Simulation summary

r²SCAN+rVV10 gives an F atom (bonded to Ti of the surface) of reacted SiF4 (split into F3Si (on O and Ti) and F (on Ti)) on bare TiO2 anatase (101) surface (surface coverage 0.86 nm⁻²) (remark: other products may be lower) a r(F_ads–Ti_surf) of 1.78 Å and a height above the topmost non-hydrogen atom of the adsorbate-free surface of 1.1 Å.

r²SCAN on r²SCAN+rVV10 geometries gives a W atom (in Cl4W; bonded to 4 Cl, and to O of the surface) of the adsorbed product of the step O-H* + WCl5 → O-WCl4* + HCl on hydroxylated α-Al2O3(0001), with 15.3 bridging OH per nm² (coverage 0.73 per nm²) (remark: the product may have lower forms; less sure, as electrons probably drifted into a level that the hole pulls down) a final-state partial charge on W from Bader analysis, including the charge of the core hole of 2.11 e, a local spin moment of W in the presence of the core hole of 0.76 μ_B and a Bader electron gain ΔN of the adsorbate in response to core ionization (overestimates the transferred charge) of 0.42.

DD-RSH-CAM gives a substitutional P impurity at the O site (P_O) in hafnon (hafnium silicate) (remark: an unsure finite-size correction; this method missed its lab check) a charge-state transition level (7+/5+) referenced to the VBM of 2.64 eV and a charge-state transition level (7+/5+) under the CBM of 6.25 eV.

r²SCAN-D4//ωB97X-D3(BJ) predicts that gaseous Co(CO)2(NO)(thf) (name: dicarbonyl(nitrosyl)(tetrahydrofuran)cobalt) (remark: not checked against measurements) has a vertical ionization energy of 7.43 eV, an adiabatic ionization potential of 7.04 eV, an adiabatic electron affinity EA_ad (anion fragments into a weakly bound complex) of 1.53 eV and an anion vertical detachment energy (anion consists of loosely bound fragments) of 2.66 eV.